{"formula": "NaIr2Si2", "sg": "I4/mmm", "xc": "r²SCAN", "volume [Å³/atom]": 16}